According to GGA-PBEsol, AuSb [Fm-3m] has a coherence length without defects of 335 nm, a product of λ and the phonons' mean square energy of 71 meV², a spread of the superconducting gap over the Fermi surface of 34 %, a London penetration depth without defects of 27 nm and a logarithmic mean energy of the phonons that couple of 7.5 meV. According to GGA-PBEsol, RhReNb6 [Pm-3] has a coherence length without defects of 68 nm, a product of λ and the phonons' mean square energy of 270 meV², a spread of the superconducting gap over the Fermi surface of 29 %, a London penetration depth without defects of 58 nm and a logarithmic mean energy of the phonons that couple of 18.6 meV. According to GGA-PBEsol, InHgNb3Ti3 [P4mm] has a coherence length without defects of 739 nm, a product of λ and the phonons' mean square energy of 167 meV², a London penetration depth without defects of 65 nm and a logarithmic mean energy of the phonons that couple of 16.4 meV. At the GGA-PBEsol level, A15 OsMo3 [Pm-3n] shows a coherence length without defects of 13 nm, a product of λ and the phonons' mean square energy of 392 meV², a spread of the superconducting gap over the Fermi surface of 28 %, a London penetration depth without defects of 57 nm and a logarithmic mean energy of the phonons that couple of 14.3 meV. At the GGA-PBEsol level, Zr6TcTe2 [P-62m] shows a coherence length without defects of 34 nm, a product of λ and the phonons' mean square energy of 199 meV², a spread of the superconducting gap over the Fermi surface of 35 %, a London penetration depth without defects of 81 nm, a logarithmic mean energy of the phonons that couple of 13.3 meV and a depairing current density without defects of 46 MA/cm². According to GGA-PBEsol, Tc2TaZr [Fm-3m] has a coherence length without defects of 726 nm, a product of λ and the phonons' mean square energy of 220 meV², a spread of the superconducting gap over the Fermi surface of 85 %, a London penetration depth without defects of 36 nm and a logarithmic mean energy of the phonons that couple of 21.1 meV. According to GGA-PBEsol, AuSrGeH [P3m1] has a coherence length without defects of 2472 nm, a product of λ and the phonons' mean square energy of 523 meV², a London penetration depth without defects of 70 nm and a logarithmic mean energy of the phonons that couple of 16.4 meV. According to GGA-PBEsol, Pb2NbTi3C2 [P3m1] has a coherence length without defects of 134 nm, a product of λ and the phonons' mean square energy of 599 meV², a spread of the superconducting gap over the Fermi surface of 127 %, a London penetration depth without defects of 58 nm and a logarithmic mean energy of the phonons that couple of 20.8 meV. At the GGA-PBEsol level, Cu3Au-type InZr3 shows a coherence length without defects of 1919 nm, a product of λ and the phonons' mean square energy of 103 meV², a London penetration depth without defects of 61 nm and a logarithmic mean energy of the phonons that couple of 14.8 meV. According to GGA-PBEsol, PtTe [R-3m] has a coherence length without defects of 2086 nm, a product of λ and the phonons' mean square energy of 69 meV², a London penetration depth without defects of 38 nm and a logarithmic mean energy of the phonons that couple of 9.2 meV. At the GGA-PBEsol level, BiAu2 [Fd-3m] shows a coherence length without defects of 2097 nm, a product of λ and the phonons' mean square energy of 21 meV², a London penetration depth without defects of 57 nm and a logarithmic mean energy of the phonons that couple of 5.4 meV. According to GGA-PBEsol, Cd4Ir [Im-3m] has a coherence length without defects of 674 nm, a product of λ and the phonons' mean square energy of 51 meV², a London penetration depth without defects of 60 nm and a logarithmic mean energy of the phonons that couple of 8.3 meV. At the GGA-PBEsol level, CoWP2 [P6_3/mmc] shows a coherence length without defects of 573 nm, a product of λ and the phonons' mean square energy of 334 meV², a London penetration depth without defects of 53 nm and a logarithmic mean energy of the phonons that couple of 21.0 meV. At the GGA-PBEsol level, AgLaSi [P-6m2] shows a coherence length without defects of 367 nm, a product of λ and the phonons' mean square energy of 122 meV², a spread of the superconducting gap over the Fermi surface of 93 %, a London penetration depth without defects of 82 nm and a logarithmic mean energy of the phonons that couple of 12.0 meV. According to GGA-PBEsol, LaRhSi3 [I4mm] has a coherence length without defects of 595 nm, a product of λ and the phonons' mean square energy of 332 meV², a spread of the superconducting gap over the Fermi surface of 56 %, a London penetration depth without defects of 57 nm and a logarithmic mean energy of the phonons that couple of 22.0 meV. At the GGA-PBEsol level, Ba2Hg [I4/mmm] shows a coherence length without defects of 1568 nm, a product of λ and the phonons' mean square energy of 22 meV², a London penetration depth without defects of 65 nm and a logarithmic mean energy of the phonons that couple of 6.1 meV. At the GGA-PBEsol level, theta-Al2Cu [I4/mcm] shows a coherence length without defects of 4578 nm, a product of λ and the phonons' mean square energy of 254 meV², a London penetration depth without defects of 26 nm and a logarithmic mean energy of the phonons that couple of 21.4 meV. At the GGA-PBEsol level, In3Lu [Pm-3m] shows a coherence length without defects of 2192 nm, a product of λ and the phonons' mean square energy of 60 meV², a London penetration depth without defects of 36 nm and a logarithmic mean energy of the phonons that couple of 10.0 meV. According to GGA-PBEsol, ThGeSe [I4/mmm] has a coherence length without defects of 5188 nm, a product of λ and the phonons' mean square energy of 59 meV², a London penetration depth without defects of 58 nm and a logarithmic mean energy of the phonons that couple of 9.9 meV. At the GGA-PBEsol level, hexagonal Laves phase Ru2Sc shows a coherence length without defects of 33 nm, a product of λ and the phonons' mean square energy of 265 meV², a spread of the superconducting gap over the Fermi surface of 59 %, a London penetration depth without defects of 64 nm and a logarithmic mean energy of the phonons that couple of 16.3 meV. At the GGA-PBEsol level, TaInS2 [P-6m2] shows a coherence length without defects of 1378 nm, a product of λ and the phonons' mean square energy of 176 meV², a London penetration depth without defects of 68 nm and a logarithmic mean energy of the phonons that couple of 10.6 meV. At the GGA-PBEsol level, Zn2La [Imma] shows a coherence length without defects of 68 nm, a product of λ and the phonons' mean square energy of 102 meV², a spread of the superconducting gap over the Fermi surface of 24 %, a London penetration depth without defects of 70 nm and a logarithmic mean energy of the phonons that couple of 9.3 meV. According to GGA-PBEsol, AgPd2H2 [P3m1] has a coherence length without defects of 6206 nm, a product of λ and the phonons' mean square energy of 1423 meV², a London penetration depth without defects of 34 nm and a logarithmic mean energy of the phonons that couple of 17.1 meV. At the GGA-PBEsol level, BaPtBiAs [Cmcm] shows a coherence length without defects of 545 nm, a product of λ and the phonons' mean square energy of 63 meV², a spread of the superconducting gap over the Fermi surface of 74 %, a London penetration depth without defects of 63 nm and a logarithmic mean energy of the phonons that couple of 8.5 meV. At the GGA-PBEsol level, La3SbN [Pm-3m] shows a coherence length without defects of 71 nm, a product of λ and the phonons' mean square energy of 196 meV², a spread of the superconducting gap over the Fermi surface of 36 %, a London penetration depth without defects of 55 nm and a logarithmic mean energy of the phonons that couple of 8.0 meV. At the GGA-PBEsol level, rock-salt ZrP shows a coherence length without defects of 176 nm, a product of λ and the phonons' mean square energy of 324 meV², a spread of the superconducting gap over the Fermi surface of 62 %, a London penetration depth without defects of 38 nm and a logarithmic mean energy of the phonons that couple of 17.9 meV. At the GGA-PBEsol level, Pd2CeLiP2 [P-3m1] shows a coherence length without defects of 237 nm, a product of λ and the phonons' mean square energy of 172 meV², a spread of the superconducting gap over the Fermi surface of 97 %, a London penetration depth without defects of 99 nm and a logarithmic mean energy of the phonons that couple of 12.6 meV. At the GGA-PBEsol level, PaO2 [Fm-3m] shows a coherence length without defects of 1147 nm, a product of λ and the phonons' mean square energy of 560 meV², a London penetration depth without defects of 71 nm and a logarithmic mean energy of the phonons that couple of 32.9 meV. At the GGA-PBEsol level, cubic NbC shows a coherence length without defects of 54 nm, a product of λ and the phonons' mean square energy of 1312 meV², a spread of the superconducting gap over the Fermi surface of 28 %, a London penetration depth without defects of 35 nm and a logarithmic mean energy of the phonons that couple of 28.8 meV. At the GGA-PBEsol level, MnP-type WP [Pnma] shows a coherence length without defects of 626 nm, a product of λ and the phonons' mean square energy of 270 meV², a London penetration depth without defects of 63 nm and a logarithmic mean energy of the phonons that couple of 19.3 meV. According to GGA-PBEsol, AsTe [Fm-3m] has a coherence length without defects of 156 nm, a product of λ and the phonons' mean square energy of 139 meV², a spread of the superconducting gap over the Fermi surface of 39 %, a London penetration depth without defects of 24 nm, a logarithmic mean energy of the phonons that couple of 11.3 meV and a depairing current density without defects of 113 MA/cm².